Computed values

Sr4Nb2O9 [C2/c, #15] was studied in r2SCAN shifted to the HSE06 gap, where its refractive index at long wavelengths equals 2.01, its electronic permittivity equals 4.04, its refractive index at 589 nm equals 2.06, its birefringence at long wavelengths equals 0.014, its birefringence at 589 nm equals 0.016 and its Abbe number equals 30.

Within r²SCAN, Sr2Ir2In [C2/c, #15] is found to have a mean Bader charge (Sr) of 1.33 e, a mean Bader charge (Ir) of -1.38 e and a mean Bader charge (In) of 0.10 e.

Within r²SCAN, Rb3Sr2RhO6 [C2/m, #12] is found to have an effective density of valence states at 300 K of 7.9e+20 per cm³, a distance to the next valence band of its spin of 0.82 eV and a distance to the valence top of the other spin of 0.36 eV.

MoCrGaC [P-6m2, #187] was studied in r²SCAN, where its energy of formation equals -0.13 eV/atom.